DFT results

When S at an O vacancy near the interface of SiO₂ with Si-strained Si₀.₅Ge₀.₅(001) (0.3 angstroms inside the Si₀.₅Ge₀.₅ from interface 1) is calculated with r2SCAN (remark: one site in one model; shallow levels aren't counted), the q (E_VBM ≤ EF ≤ E_CBM, Si₀.₅Ge₀.₅) is 0.00 e.